Simulation summary

(110) SnAu surface (space group Pm-3m), 12.3-Å-thick slab | MS0 | work function: 4.36 eV
(110) SrLa<sub>4</sub>Se<sub>5</sub> surface (space group I4/mmm), 12.1-Å-thick slab | vdW-DF3-opt1 | work function: 2.65 eV
(010) YTaN<sub>2</sub> surface (space group Pnma), 6.4-Å-thick slab | r2SCAN+SOC | work function: 3.35 eV
(110) Mg<sub>3</sub>Gd surface (space group Fm-3m), 5.1-Å-thick slab | DFT (r2SCAN) (remark: not the ground state) | work function: 3.65 eV
YTe<sub>2</sub>, (100)-oriented slab, roughly 11 angstroms thick | DFT (PBEsol) | work function: 5.15 eV
(100) Ba<sub>2</sub>SrGe<sub>6</sub> surface (space group Immm), 9.3-Å-thick slab | DFT (PBEsol) | work function: 3.23 eV
TaSnS4 (space group P21/m), sheet, 1 layer | rVV10 (remark: doubtful) | work function: 5.75 eV
VSn, (10-11)-oriented slab, t ≈ 8 Å, outermost Sn atoms replaced with Ge | DFT (r2SCAN) (remark: doubtful) | work function: 4.37 eV
(010) Ba<sub>2</sub>Pt<sub>2</sub>In surface (space group C2/c), 12.4-Å-thick slab | DFT (PBEsol) | work function: 2.75 eV
(110) Ti<sub>2</sub>Fe surface (space group I4/mmm), 8.3-Å-thick slab | rMS-RPBEl | work function: 3.93 eV
ScZrSe, (101)-oriented slab, around 10 Å in thickness, indices relative to the ordered structure's axes | DFT (PBEsol) | work function: 3.47 eV
Cr4AuGaC2 (space group P-6m2), (11-20) surface, 4.3 Å film | DFT (r2SCAN) (remark: doubtful) | work function: 4.05 eV